DFT results

With r²SCAN+rVV10, we obtain for a bilayer of boron phosphide on MoSSe (Se-Mo-S from the bottom) in AbA Cb stacking (stacking listed bottom to top, anions in uppercase, layers strained to a common in-plane lattice constant) (remark: not checked against measurements) an energy difference from the AbA Ba stacking of -25.58 meV per unit cell, a distance from the top atomic plane of the lower layer to the bottom atomic plane of the upper layer of 3.349 angstrom, an electrostatic potential difference (vacuum above minus vacuum below) of -491.9 mV, a wavenumber of the rigid-layer shear mode of 28.3 1/cm, an out-of-plane rigid-layer mode frequency of 56.0 1/cm and a net electron gain of the top layer from the bottom layer of -9.82 ×10¹² cm⁻².